Simulation summary

crystal & space group & system & functional & result \\
\hline
YMoB₄ & Pbam & - & r²SCAN & wavenumber of the highest-lying longitudinal polar phonon 830 cm⁻¹ \\
LiGaSe2 & Pna21 & - & r²SCAN & average Li vibrational frequency ωav 319 cm⁻¹; average Ga vibrational frequency ωav 177 cm⁻¹; average Se vibrational frequency ωav 142 cm⁻¹ \\
sodium tetrachloropalladate & P4/ncc & absolute temperature 300 K & r²SCAN & lattice thermal conductivity 0.97 W/m-K; isotopically pure lattice thermal conductivity 0.98 W/m-K; lattice contribution to the thermal conductivity with 100 nm grains 0.83 W/m-K; thermal diffusivity due to phonons 0.61 mm²/s; volumetric heat capacity at constant volume 1.59 MJ/(m³ K); anharmonic phonon linewidth as a percentage of phonon frequency (weighted by heat capacity) 5.8 \\
CuNiF₆ & R3̄ & absolute temperature 600 K & r2SCAN+U & wavenumber below which vibrational modes carry 50% of the heat current 87 cm⁻¹; wavenumber below which vibrational modes carry 90% of the heat current 244 cm⁻¹ \\